{"compound": "ordered Ga0.5Al0.5N", "space_group": "No. 156", "method": "r²SCAN", "calculated band-gap energy [eV]": 3.18}
{"compound": "WAs2", "space_group": "I4/mmm", "method": "PBE", "D(E) averaged from about 0.2 eV below to about 0.2 eV above EF [states/eV per atom]": 0.713, "Fermi-surface average of vF [10⁵ m/s]": 5.184}
{"compound": "rock-salt RbH", "method": "r²SCAN", "mean electronic dielectric constant ε∞": 2.637, "static refractive index n(0) averaged over directions": 1.624, "birefringence Δn (ne − no)": 0.000}
{"compound": "AlB2-type ZrB2", "space_group": "P6/mmm", "method": "PW91", "D(E) averaged from about 0.2 eV below to about 0.2 eV above EF [states/eV per atom]": 0.105}